Calculated properties

* Pt6Si5 (001)/TiO2 (100) (P42/mnm) interface: r²SCAN+rVV10 shortest interatomic distance across the interface 1.69 angstrom, interface dipole potential -0.361 eV
* SrSn2As2 (0001)/AlN (11-20) interface: r²SCAN+rVV10 shortest interatomic distance across the interface 2.29 angstrom, interface dipole potential -0.185 eV
* Fd-3m MgCu2(110) on Pnma SrGd2O4(001): r²SCAN+rVV10 shortest interatomic distance across the interface 1.89 angstrom, interface dipole potential 1.16 eV
* monoclinic MoTe2 (001)/BaMg2Sb2 (10-11) interface: r²SCAN+rVV10 shortest interatomic distance across the interface 2.99 angstrom, interface dipole potential 0.701 eV